Calculated properties

TiMoC (I41md)
functional: MN15-L
density of states within about 0.4 eV of the Fermi level: 0.604 states/eV per atom

BaZnSe2 (barium zinc selenide) (P42/m, no. 84)
functional: LDA
mean electron effective mass: 0.27 m_e

Hf3Ti2In intermetallic, slab model of the (010) surface, approximately 13 Å in thickness, {110}-oriented in the parent tetragonal frame, zirconium in place of the outermost titanium
functional: optPBE-vdW
computed band gap: 0.00 eV

Gd3AlO6 (gadolinium aluminum oxide) (Cmc21, no. 36)
functional: PBEsol
computed widest gap near the Fermi level: 3.057 eV
computed gap between filled and empty levels: 3.057 eV